[r²SCAN molecular dynamics] amorphous HfO2 with 6.7 OH per nm², then with OH replaced by F at 6.7 per nm², recoil ejection of HfF from the surface, E_recoil = 16.91 eV applied to HfF as a whole along the outward surface normal, 2 Hf-O and 3 Hf-F surface bonds, Hf 1.90 Å below the topmost atom, 1.19 nm² cell, 0 K, single trajectory, desorbing fragment = kicked atoms and any ligands dragged along, minus those lost (remark: a learned potential made the glass): force pulling the departing fragment back (at 14.26 fs) = 5.97 eV/Å, force pulling the departing fragment back (at 26.52 fs) = 8.28 eV/Å, force pulling the departing fragment back (at 42.92 fs) = 8.77 eV/Å, force pulling the departing fragment back (at 66.58 fs) = 4.54 eV/Å, force pulling the departing fragment back (at 95.23 fs) = 2.04 eV/Å, force pulling the departing fragment back (at 133.89 fs) = 1.91 eV/Å